transition-state theory on optB88-vdW//r2SCAN+rVV10 run on bare TiN(100), tricarbonyl(trimethylenemethane)ruthenium adsorbed on a full inhibitor layer of butyltrihydroxysilane (bound by Si(nBu)(OH)3 → SiC4H11O3* + ½ H2; 5.6 per nm²), less one molecule per cell,, 1.78 nm² cell, gas at 10 Pa (remark: not checked against measurements; with estimated vibrations) finished: log10 of the equilibrium fractional coverage by the intact molecule, ignoring reactions (250 °C) = -6.3
transition-state theory on optB88-vdW//r2SCAN+rVV10 run on amorphous Al2O3 with 7.2 OH/nm², Mo(C6H6)2 adsorbed, 1.11 nm² surface unit cell, gas-phase pressure of 10 Pa (remark: not checked against measurements; a structure isn't fully relaxed; one patch of a glass that a learned potential made; the slab has a lower form) finished: log10 of the equilibrium fractional coverage by the intact molecule, ignoring reactions (250 °C) = -3.5
transition-state theory on r2SCAN+rVV10 run on amorphous HfO2 with 6.7 OH per nm², (cyclopentadienyl)trimethoxohafnium adsorbed on a full inhibitor layer of bis(dimethylamino)dimethylsilane (bound by SiMe2(NMe2)2 + H* → SiC4H12N* + C2H7N; 1.7 per nm²), 1.19 nm² cell, gas at 10 Pa (remark: not checked against measurements; one patch of a glass that a learned potential made; with estimated vibrations) finished: log10 of the equilibrium fractional coverage by the intact molecule, ignoring reactions (250 °C) = -7.1
transition-state theory on optB88-vdW//r2SCAN+rVV10 run on a-Si3N4 with 4.3 NH2/nm² and 4.3 NH/nm², HfCl4 adsorbed on a full inhibitor layer of dichlorodimethylsilane (bound by SiMe2Cl2 + H* → SiC2H6Cl* + HCl; 2.6 per nm²), less one molecule per cell,, 1.16 nm² surface unit cell, gas-phase pressure of 10 Pa (remark: not checked against measurements; one patch of a glass that a learned potential made; the slab has a lower form; with estimated vibrations) finished: log10 of the equilibrium fractional coverage by the intact molecule, ignoring reactions (250 °C) = 0.0
transition-state theory on optB88-vdW//r2SCAN+rVV10 run on clean W(110), isopropoxodimethylaluminium adsorbed on a full inhibitor layer of butanethiol (bound by BuSH → C4H9* + S* + ½ H2; 2.7 per nm²), less one molecule per cell,, 1.48 nm² surface unit cell, gas-phase pressure of 10 Pa (remark: not checked against measurements; with estimated vibrations) finished: log10 of the equilibrium fractional coverage by the intact molecule, ignoring reactions (250 °C) = 0.0
transition-state theory on HSE06-D3(BJ)//r2SCAN+rVV10 run on amorphous SiO2 with 4.1 OH/nm², MoF6 adsorbed on a full inhibitor layer of (dimethylamino)trimethylsilane (bound by SiMe3(NMe2) + H* → SiC3H9* + C2H7N; 2.8 per nm²), 1.45 nm² surface unit cell, gas-phase pressure of 10 Pa (remark: not checked against measurements; one patch of a glass that a learned potential made; the slab has a lower form; with estimated vibrations) finished: log10 of the equilibrium fractional coverage by the intact molecule, ignoring reactions (400 °C) = -9.5
transition-state theory on rev-vdW-DF2//r2SCAN+rVV10 run on clean Pt(111), MoO2Cl2 adsorbed on a full inhibitor layer of acetylacetone (enol) (bound by Hacac → C5H7O2* + ½ H2; 2.4 per nm²), 1.67 nm² surface unit cell, gas-phase pressure of 10 Pa (remark: not checked against measurements; with estimated vibrations) finished: log10 of the equilibrium fractional coverage by the intact molecule, ignoring reactions (400 °C) = -9.2
transition-state theory on rev-vdW-DF2//r2SCAN+rVV10 run on clean Ru(0001), tetraisopropoxohafnium adsorbed on a full inhibitor layer of butanethiol (bound by BuSH → C4H9S* + ½ H2; 5.7 per nm²), less one molecule per cell,, 1.57 nm² surface unit cell, gas-phase pressure of 10 Pa (remark: not checked against measurements; with estimated vibrations) finished: log10 of the equilibrium fractional coverage by the intact molecule, ignoring reactions (250 °C) = -8.7